First-principles data

Formula, Case, Theory, Remark, Result
added oxygen atom in amorphous ZrB₂, "energetically most favourable site in one cell, with zirconium neighbours 2.10, 2.12, 2.14 and 2.19 Å away, ZPVE omitted", r2SCAN meta-GGA, not checked against measurements; a learned potential made the glass, "solution energy per atom at the energetically most favourable site, relative to spin-triplet O₂(g) -4.40 eV"
added fluorine atom in amorphous Ru₃₇Ta₃₇N₂₆, "before zero-point correction, for one supercell, atom in its lowest-energy position 2.16 Å, 2.19 Å and 2.59 Å from three nearby Ta atoms", r2SCAN meta-GGA, "not checked against measurements; a most stable site has a host atom moved to another place, and a lower one may have been missed; a learned potential made the glass", dissolution energy per atom from gaseous F₂ at the most stable site -3.36 eV
an extra S atom in amorphous WN, "mean over cells, without zero-point energy", RPBE on rescaled r²SCAN geometries, "not checked against measurements; the glass itself settled at a site, which makes this unsure; a most stable site has a host atom moved to another place, and a lower one may have been missed; a learned potential made the glass", "solution energy per atom at the energetically most favourable site, relative to spin-triplet S₂(g) -0.68 eV"
added hydrogen atom in amorphous Ru₇₀Ta₃₀, "in one cell, at the most stable site, with nearby atoms Ru 1.84, Ru 1.85, Ru 2.02, Ta 2.31, Ta 2.48 Å away, without zero-point energy", RPBE on rescaled r²SCAN geometries, the same calculation in r2SCAN missed its lab check on diffusion barriers; a learned potential made the glass, dissolution energy per atom from gaseous H₂ at the most stable site -0.05 eV
an extra N atom in amorphous Ru70Ta30, "mean over cells, without zero-point energy", RPBE on rescaled r²SCAN geometries, "not checked against measurements; the glass itself settled at a site, which makes this unsure; a most stable site has a host atom moved to another place, and a lower one may have been missed; a learned potential made the glass", dissolution energy per atom from gaseous N₂ at the most stable site -0.61 eV
added argon atom in amorphous WSi₂, "averaged over supercells, no ZPE correction", PBEsol on rescaled r²SCAN geometries, "not checked against measurements; a site's energy may be too low, if the glass itself settled; a cell of the glass isn't fully settled; a most stable site has a host atom moved to another place, and a lower one may have been missed; a learned potential made the glass", "E_sol per atom at the most stable site, Ar gas reference 4.21 eV"